{"formula": "Pt(MeCp)Me3 adsorbed on amorphous InGaZnO4 with 6.9 OH per nm²", "case": "coverage 0.86 per nm², intact", "xc": "r²SCAN+rVV10", "remark": "partly dissociated, with a bond stretched by over 18%; one small patch, and a learned potential made the glass; the surface is metastable, as it has a lower form; a bond of the surface opens", "vacuum level shift upon adsorption [eV]": -0.09}